DFT results

Within MACE-MPA-0 (machine-learned potential), TiPtAg (No. 129) is found to have a lowest ω_opt(Γ) (< 0 if imaginary) of 76.04 cm^-1.

Within DFT (r2SCAN), CsIrS2 (No. 166) is found to have a lowest ω_opt(Γ) (< 0 if imaginary) of 62.15 cm^-1, an average high-frequency dielectric constant of 8.231 and a static refractive index n(0) averaged over directions of 2.869.

Within DFT (r2SCAN), m-hafnium(IV) oxide is found to have a lowest ω_opt(Γ) (< 0 if imaginary) of 113.1 cm^-1, a lattice thermal conductivity (κ_xx + κ_yy + κ_zz)/3 at room temperature of 12.45 W/m-K and an average lattice thermal conductivity of the isotopically pure crystal at room temperature of 12.50 W/m-K. Measurements on HfO2 (P21/c) find a thermal conductivity of 1.67 W/(m K) (monoclinic, 311 K).

Within DFT (r2SCAN), Ti2TaNbCu8 (No. 12) (-2% biaxial strain in the (010) plane) is found to have a lowest ω_opt(Γ) (< 0 if imaginary) of 84.72 cm^-1.

Within B3LYP+SOC, RbAlPH (No. 186) (+3% biaxial strain in the (0001) plane) is found to have a lowest ω_opt(Γ) (< 0 if imaginary) of 56.88 cm^-1.

Within WC, CsBiIn2Br6 (No. 146) is found to have a lowest ω_opt(Γ) (< 0 if imaginary) of 27.30 cm^-1.

Within PET-OMat-S (machine-learned potential), HfPt2Ge3 (No. 6) (remark: doubtful: it relaxed to a cell whose proportions differ from the given one's by over 8%) is found to have a lowest ω_opt(Γ) (< 0 if imaginary) of 52.66 cm^-1.

Hf4SnPbAs6 (I-42m) was studied in PET-OMat-S (machine-learned potential), where its lowest ω_opt(Γ) (< 0 if imaginary) equals 53.48 cm^-1.